Computed values

Compound & Space group & Case & Functional & Atomic volume [Å³ per atom] \\
\hline
Bi3Ba6N2 & I4/mmm, no. 139 & uniaxial strain ∥ [110]: -2% & DFT-PBEsol & 35.5 \\